At the r2SCAN+U level, CaCrP2O7 [P-1] shows a formation energy of -2.72 eV per atom.

At the r2SCAN+D4 level, SbTe2 [#164] shows a formation energy of -0.04 eV per atom.

According to r2SCAN+rVV10, Hg2TeF5 [#92] has a formation energy of -1.76 eV per atom.

According to r2SCAN+rVV10, Rb2Li2Mg3H3F7 [#71] has a formation energy of -2.57 eV per atom.

At the r²SCAN level, the strontium palladium oxide Sr2PdO3 [#51] (no spin) shows a formation energy of -2.28 eV per atom.

According to r2SCAN+rVV10, the Au-Sn compound Au2Sn [#164] has a formation energy of -0.04 eV per atom.

According to r²SCAN, Li3B2C6 [#191] has a formation energy of -0.25 eV per atom.

At the r²SCAN level, Mg2Ti3C2O3 [#166] shows a formation energy of -2.12 eV per atom.

At the r²SCAN level, BaZnClF3 [Cmc21] shows a formation energy of -3.08 eV per atom.

At the r²SCAN level, the niobium beryllium carbide NbBe2C2 [#164] shows a formation energy of -0.36 eV per atom.

At the r²SCAN level, the sodium thallium magnesium sulfide NaTlMg6S8 [#225] shows a formation energy of -1.39 eV per atom.

At the r²SCAN level, Li5MgZnAs3 [Cm] shows a formation energy of -0.77 eV per atom.

At the r2SCAN+rVV10 level, TlAgBi2SnSe3S2 [#160] shows a formation energy of -0.41 eV per atom.

At the r2SCAN+U level, the titanium vanadium oxide TiVO4 [#7] shows a formation energy of -2.86 eV per atom.

At the r2SCAN+rVV10 level, Y2SnSiTe6 [#36] shows a formation energy of -0.89 eV per atom.

At the r2SCAN+rVV10 level, the actinium arsenide Ac4As3 [#221] shows a formation energy of -1.44 eV per atom.

According to r2SCAN+D4, the lithium silver telluride Li2Ag4Te3 [#14] has a formation energy of -0.39 eV per atom.

According to r2SCAN+U, Ca3Zn2V3O12 [I41/acd] has a formation energy of -2.69 eV per atom.

At the HSEsol level, KCaBrCl4 [#33] shows a formation energy of -1.71 eV per atom.

According to r²SCAN, Sr8Zr2Ta19Fe14Co2Ir5Ge5Sb16S8 [#44] has a formation energy of -0.75 eV per atom.

At the r²SCAN level, the lithium copper germanide Li2CuGe [#216] shows a formation energy of -0.33 eV per atom.

At the r²SCAN level, NbMoN [P4/nmm] shows a formation energy of -0.89 eV per atom.

According to r2SCANh, Zn3Te2S [Cmc21] has a formation energy of -0.72 eV per atom.

According to optB86b-vdW, Y2GeTe7 [#65] has a formation energy of -0.75 eV per atom.